{"compound": "Lu₂I₂Br", "space_group": "C2/m", "method": "HSE", "theoretical least direct gap [eV]": 1.41}
{"compound": "SrMn₃O₄", "space_group": "I4̄2m", "method": "r2SCAN+U", "volume [Å³ per atom]": 13.8}